When MgCd2Se3 [Cmc21, #36] is calculated with HSE06, the calculated smallest direct band-gap energy Eg,dir is 2.29 eV and the calculated Eg (with SOC) is 2.15 eV. When NbS2 [I4/mcm] is calculated with r2SCAN, the total magnetic moment per atom is 0.00 μ_B/atom. We ran r2SCAN on LuSiBO5 [P21/c, #14] and found that its modulus of rigidity (G) is 87 GPa and its modulus of elasticity is 218 GPa. When KTi13Ta3C11O8 [P3m1, #156] is calculated with r2SCAN, the ΔEf is -1.70 eV/atom. We ran LDA on KAg2Au3 [Cmmm, #65] and found that its atomic volume is 20.1 Å³/atom. We ran r2SCAN+rVV10 on K13Sc24S40 [Cm] and found that its ΔEf is -2.09 eV/atom. We ran r2SCAN+rVV10 on Mg3Se2S [I-4m2, #119] and found that its atomic volume is 24.8 Å³/atom. When Ca2Mg3ZnAs2P2 [Pm, #6] is calculated with r2SCAN, the calculated band gap is 1.45 eV. We ran r2SCAN on a (71-1)-oriented Sc2Hf5Nb3C10 surface [C2/m, #12] and found that its work function φ is 3.96 eV. We ran HSE06+D3 on Ba2Sr2Cu2MgScO5TeSeF [P4/nmm] and found that its calculated smallest direct band-gap energy Eg,dir is 2.67 eV, its calculated Eg (with SOC) is 2.50 eV and its E_hull (compound itself excluded from the hull) is 48 meV/atom. When Rb4Y2CdHfO8 [P312, #149] is calculated with r2SCAN+rVV10, the total magnetic moment per atom is 0.00 μ_B/atom. We ran r2SCAN+rVV10 on Na5WSbSe8 [Pnc2] and found that its modulus of rigidity (G) is 8 GPa and its modulus of elasticity is 21 GPa.